amorphous InGaZnO4 with 6.9 OH per nm², full inhibitor layer of (dimethylamino)trimethylsilane (bound by SiMe3(NMe2) + H* → SiC3H9* + C2H7N), 1.16 nm² cell, 3.4 molecules per nm²
functional: r²SCAN+rVV10
remark: one patch of a glass that a learned potential made; the slab has a lower form
diameter of the largest gap after removing the most weakly bound molecule: 3.8 Å
fraction of the surface shadowed by the molecules' van der Waals spheres: 0.95
largest opening diameter: 0.9 Å
⟨z_top⟩ of the adsorbed molecules relative to the surface: 3.4 Å

amorphous SiO₂ slab bearing 4.1 OH per square nanometer of surface, band of the Si-O stretch of OH bonded to Si (mixed with the Si-O stretch of O bonded to Hf and Si; motion of the slab's own bonds; 2 modes per cell) at the reacting site after the step O-H* + O-Hf(C5H5)(NMe2)2* → (O)2Hf(C5H5)(NMe2)* + HNMe2 (earlier: HfCp(NMe2)3 binds at O-H and loses NMe2 as HNMe2), supercell cross-section 1.5 nm²
functional: DFT (PBEsol)
remark: one small patch, and a learned potential made the glass; the product may have lower forms
⟨d⟩ of the stretching bonds: 1.614 Å